Crystal  Space group  Functional  Result
Lu₂Ni₂In  Cmmm  DFT-r2SCAN  color coordinate L* 78; a* (CIELAB colour) 3; CIELAB b* 4; C* 5
La₃ScS₆  R3̄  r2SCAN+rVV10  electron effective mass in the ab plane 2.6 m₀; electron effective mass me* along the c direction 4.4 m₀